Computed values

crystal; symmetry; system; functional; result
BiCdCs; P4/nmm; [100], [001] shear strain component = +5.4%; optB88-vdW; density of states N(E) averaged over approximately EF ± 0.2 eV 0.141 states/eV per atom
AuAsS; Pnma; -; r2SCAN; "crystal density 7.389 g/cm^3; mean nearest-neighbor separation 2.307 Å; lattice constant a 12.07 Å; lattice parameter b 3.868 Å; c 5.854 Å; average Au-site bond length (4 nearest neighbors) 2.516 Å"